Computed values

The (001) surface of KPtSb2 (Cmcm) was studied in r2SCAN+rVV10, where its work function φ equals 3.77 eV.
Within r2SCAN meta-GGA, a (211) slab of CsCl-type YAl (remark: perhaps lowered by a distortion) is found to have a surface energy of 1.15 J m-2.
Within HSE06 hybrid DFT, delafossite LuAgO2 (R-3m) is found to have a mean atomic volume of 15.8 Å³/atom.
Within r2SCAN+rVV10, the (11-1) surface of RuAsTe (P21/c) is found to have a surface energy of 1.45 J m-2.
A (121) slab of InCrO3 (#62) was studied in band alignment (HSE06, as a correction to r2SCAN+U+rVV10), where its HSE06 conduction band offset relative to GaAs for the most stable surface equals -0.15 eV, its HSE06 hole injection barrier from GaAs at the lowest-energy surface equals 1.81 eV and its lowest carrier injection barrier from GaAs calculated with the HSE06 hybrid functional equals -0.15 eV.
Within r2SCAN meta-GGA, alpha-B2O3 (P3121) is found to have an electronic dielectric permittivity ε_el (r2SCAN meta-GGA) of 2.69.
V2Fe3Ge (#194) was studied in r2SCAN meta-GGA, where its mean energy for a set of vacant lattice sites equals 1.84 eV.
Within r2SCAN meta-GGA, SrAlSiN3 (#26) is found to have a density of 4.18 g/cm^3, a formation energy ΔE_cp relative to the most competing phases of 18 meV/atom and a cohesive energy of 5.52 eV per atom. Experiment gives SrAlSiN3 (orthorhombic, Cmc21) a density of 4.145 g/cm³ (calculated from X-ray cell).